Computed values

Within r2SCAN meta-GGA, Ti2Mo6CN3 (C2, No. 5) is found to have a density of states within about 0.4 eV of the Fermi level of 0.447 states/eV per atom.

Within SOGGA, Co2AgAl2 (R3m, No. 160) is found to have a density of states within about 0.4 eV of the Fermi level of 0.891 states/eV per atom, a spin polarisation near the Fermi level of -42.45 % and a largest spin moment on one atom of 1.221 μB.

Mn3Co8Si5 (Pm-3m) was studied in DFT (PBEsol) (remark: doubtful: the average over energy may be far from the value at the Fermi level itself, and can even change the other way), where its density of states within about 0.4 eV of the Fermi level equals 0.416 states/eV per atom and its spin polarisation near the Fermi level equals 14.85 %.

Within AM05, a neutral Kr interstitial in Sc6In2N (Fm-3m) (36-atom cell) is found to have a density of states within about 0.4 eV of the Fermi level of 0.824 states/eV per atom.